DFT results

Cl7Ga3Hf (Cm, #8) / r2SCAN+rVV10 / Ga 4s orbital occupancy per atom 1.9 / occupied Ga 4s band center relative to the valence band maximum -2.74 eV / Ga 4p orbital occupancy per atom 0.9 / Hf 5d orbital occupancy per atom 2.4 / Cl 3p orbital occupancy per atom 5.4 / occupied Cl 3p band center relative to the valence band maximum -2.84 eV
HfNbSi (P4/nmm, #129) / DFT (r2SCAN) / Hf-site V_zz -16.1 ×10²¹ V/m² / (V_xx − V_yy)/V_zz at the Hf site 0.00 / size of the Hf NMR quadrupolar coupling C_Q 1313 MHz / position of the highest-frequency peak in the hafnium NQR spectrum 281 MHz / Nb-site V_zz -2.04 ×10²¹ V/m² / (V_xx − V_yy)/V_zz at the Nb site 0.00
MnO8P2Ti (R3, #146) / r2SCAN+U / Pugh ratio (K/G) 2.21 / longitudinal wave velocity 7.72 km s⁻¹ / S-wave velocity V_S 4.10 km s⁻¹ / average speed of sound 4.58 km s⁻¹ / Debye temperature T_D 588 K / minimum phonon thermal conductivity 1.6 W/(m·K)
LuO9Ru3 (P21/m, #11) / DFT (r2SCAN) / shear modulus G 97.4 GPa / modulus of elasticity 244 GPa / ν 0.25 / volumetric mass density 7.04 g/cm3 / bulk modulus (K) 162 GPa / universal elastic anisotropy index 0.87
C6H8Cl2N2Pt (P2/c) / r2SCAN+rVV10 / minimum nitrogen–hydrogen bond distance d_min 1.02 angstrom / minimum hydrogen–carbon bond distance d_min 1.08 angstrom / nearest-neighbour spacing d(C–C) 1.38 angstrom / minimum nitrogen–platinum bond distance d_min 2.03 angstrom / minimum platinum–chlorine bond distance d_min 2.33 angstrom
Br9Cd2Cs3Ge (P-3m1, #164) / r2SCAN+rVV10 / CBM effective mass 0.25 m₀
Co3FeSi4 (R3, #146) / DFT (r2SCAN) / Fe 3d contribution to N(E_F) in states per eV per Fe atom 0.52 / Co 3d contribution to N(E_F) in states per eV per Co atom 0.33 / Si 3p contribution to N(E_F) in states per eV per Si atom 0.056
SScSeY (R3m, #160) / DFT (r2SCAN) / Im ε_inter at ħω = 3 eV 3.4 / Im ε_inter at ħω = 5 eV 5.9